{"compound": "[MoF2(H2O)4]⁺(aq)", "system": "spin-3/2 octahedral complex", "method": "B3LYP-D4/C-PCM with no outer waters", "Mo–F bond distance [angstrom]": 1.988, "min. Mo–water bond length [angstrom]": 2.171, "longest Mo–water bond distance [angstrom]": 2.200}